revPBE gives Si2GeC [P-4m2] (remark: doubtful: the cell and its end members may not have kept one structure) an enthalpy of mixing ΔH_mix from the F-43m end members SiC and SiGe of 440.1 meV atom⁻¹.